Compound  Space group  Functional  Result
KNi2S2  I4/mmm  r2SCAN+SOC  anisotropy constant K 1.04 MJ/m³; magnetic anisotropy energy (MAE) 0.29 meV per magnetic atom; anisotropy field 7.3 T; hardness parameter κ 3.20; upper bound on (BH)_max 25 kJ/m³
Co2La2Te  P63/mmc  r2SCAN+SOC  anisotropy constant K -0.016 MJ/m³; magnetic anisotropy energy (MAE) -0.0065 meV per magnetic atom
FeGe3Ni12  P4/mmm  r2SCAN+SOC  anisotropy constant K -0.096 MJ/m³; magnetic anisotropy energy (MAE) -0.018 meV per magnetic atom
Pd4Pt5  Immm  r2SCAN+SOC  anisotropy constant K 0.90 MJ/m³; magnetic anisotropy energy (MAE) 0.085 meV per magnetic atom; anisotropy field 9.0 T; hardness parameter κ 4.22; upper bound on (BH)_max 13 kJ/m³
NiPd2Rh  Cm  r2SCAN+SOC  anisotropy constant K 0.67 MJ/m³; magnetic anisotropy energy (MAE) 0.11 meV per magnetic atom; anisotropy field 3.0 T; hardness parameter κ 1.65; upper bound on (BH)_max 61 kJ/m³
CuPt6Rh5  Immm  r2SCAN+SOC  anisotropy constant K 1.77 MJ/m³; magnetic anisotropy energy (MAE) 0.38 meV per magnetic atom; anisotropy field 14 T; hardness parameter κ 4.58; upper bound on (BH)_max 21 kJ/m³
Fe8MgNb3  R3m  r2SCAN+SOC  anisotropy constant K 0.16 MJ/m³; magnetic anisotropy energy (MAE) 0.021 meV per magnetic atom; anisotropy field 0.37 T; hardness parameter κ 0.40; upper bound on (BH)_max 222 kJ/m³
Fe3HfTi2  P4/mmm  r2SCAN+SOC  anisotropy constant K 0.018 MJ/m³; magnetic anisotropy energy (MAE) 0.0094 meV per magnetic atom
MgNi11  C2/m  r2SCAN+SOC  anisotropy constant K 0.051 MJ/m³; magnetic anisotropy energy (MAE) 0.0037 meV per magnetic atom
Co5Rh  C2/m  r2SCAN+SOC  anisotropy constant K 0.11 MJ/m³; magnetic anisotropy energy (MAE) 0.0099 meV per magnetic atom; anisotropy field 0.16 T; hardness parameter κ 0.21; upper bound on (BH)_max 208 kJ/m³
Zr4CoAg  P4/mmm  r2SCAN+SOC  anisotropy constant K -0.18 MJ/m³; magnetic anisotropy energy (MAE) -0.14 meV per magnetic atom
F2ORu  Pca21  r2SCAN+SOC  anisotropy constant K 1.56 MJ/m³; magnetic anisotropy energy (MAE) 0.44 meV per magnetic atom
Cu5FePd6  Cmmm  r2SCAN+SOC  anisotropy constant K 0.088 MJ/m³; magnetic anisotropy energy (MAE) 0.088 meV per magnetic atom; anisotropy field 0.69 T; hardness parameter κ 1.04; upper bound on (BH)_max 21 kJ/m³
Fe5NiTi6  Cmmm  r2SCAN+SOC  anisotropy constant K 0.039 MJ/m³; magnetic anisotropy energy (MAE) 0.0064 meV per magnetic atom
CrNiPt3  Cmcm  r2SCAN+SOC  anisotropy constant K 4.30 MJ/m³; magnetic anisotropy energy (MAE) 0.94 meV per magnetic atom
CoNPdSr2  P4/mmm  r2SCAN+SOC  anisotropy constant K -0.75 MJ/m³; magnetic anisotropy energy (MAE) -0.48 meV per magnetic atom
FeNi2  C2/m  r2SCAN+SOC  anisotropy constant K 0.17 MJ/m³; magnetic anisotropy energy (MAE) 0.012 meV per magnetic atom; anisotropy field 0.28 T; hardness parameter κ 0.30; upper bound on (BH)_max 283 kJ/m³
BiCr2O6Y  R3  r2SCAN+SOC  anisotropy constant K 0.13 MJ/m³; magnetic anisotropy energy (MAE) 0.046 meV per magnetic atom
Co2InMg2  Immm  r2SCAN+SOC  anisotropy constant K 0.16 MJ/m³; magnetic anisotropy energy (MAE) 0.041 meV per magnetic atom
Fe3Co4Ge  P4/mmm  r2SCAN+SOC  anisotropy constant K -0.090 MJ/m³; magnetic anisotropy energy (MAE) -0.0074 meV per magnetic atom
MoCoNi14  Amm2  r2SCAN+SOC  anisotropy constant K 0.059 MJ/m³; magnetic anisotropy energy (MAE) 0.0049 meV per magnetic atom
Sr3FeN3  P63/m  r2SCAN+SOC  anisotropy constant K -0.14 MJ/m³; magnetic anisotropy energy (MAE) -0.12 meV per magnetic atom
elpasolite-type F6FeH8N2Na  -  r2SCAN+SOC  anisotropy constant K -0.030 MJ/m³; magnetic anisotropy energy (MAE) -0.029 meV per magnetic atom
dimanganese phosphide  Pnma  r2SCAN+SOC  anisotropy constant K 0.084 MJ/m³; magnetic anisotropy energy (MAE) 0.0095 meV per magnetic atom; anisotropy field 0.13 T; hardness parameter κ 0.20; upper bound on (BH)_max 156 kJ/m³
GaScTiZn  F-43m  r2SCAN+SOC  anisotropy constant K -0.028 MJ/m³; magnetic anisotropy energy (MAE) -0.012 meV per magnetic atom
Cr2Ni3Rh3  Pmmm  r2SCAN+SOC  anisotropy constant K 0.68 MJ/m³; magnetic anisotropy energy (MAE) 0.084 meV per magnetic atom; anisotropy field 7.5 T; hardness parameter κ 4.04; upper bound on (BH)_max 10 kJ/m³
Ir6MnNb  P-6m2  r2SCAN+SOC  anisotropy constant K 1.64 MJ/m³; magnetic anisotropy energy (MAE) 1.2 meV per magnetic atom
Ca3Mn4Ge4  I-43m  r2SCAN+SOC  anisotropy constant K -0.63 MJ/m³; magnetic anisotropy energy (MAE) -0.22 meV per magnetic atom
Ni2SiZr  P63/mmc  r2SCAN+SOC  anisotropy constant K -0.11 MJ/m³; magnetic anisotropy energy (MAE) -0.019 meV per magnetic atom
Co3RuSc2  P63/mmc  r2SCAN+SOC  anisotropy constant K -0.28 MJ/m³; magnetic anisotropy energy (MAE) -0.051 meV per magnetic atom
CoFeSe4  P21/c  r2SCAN+SOC  anisotropy constant K 0.10 MJ/m³; magnetic anisotropy energy (MAE) 0.064 meV per magnetic atom
CrIrPt  I4mm  r2SCAN+SOC  anisotropy constant K 3.12 MJ/m³; magnetic anisotropy energy (MAE) 0.82 meV per magnetic atom